Crystal & Space group & System & Functional & Theoretical band gap [eV] & observed \\
\hline
cubic potassium iodide (KI) & Fm-3m & at 6 gigapascals & HSE06@PBE & 5.29 & KI (rocksalt, Fm-3m) at ambient pressure: band gap 6.3 eV (80 K, direct, Γ15(3/2)-Γ1 interband threshold, optical absorption) \\
monoclinic KNaH2S2 & Pm & (001) in-plane biaxial strain of -0.5% & HSE06@PBE & 3.90 & - \\
tetragonal Ba4Zr3SnO12 & P4/mmm & biaxially strained by +2% in the (001) plane, cell otherwise fixed & PBE0@PBE & 4.85 & - \\
rock-salt lead sulfide & - & biaxially strained by +2.25% in the (001) plane, cell otherwise fixed & GW (G₀W₀@PBE) & 0.93 & unstrained PbS (Fm-3m): band gap 0.42 eV (300 K) \\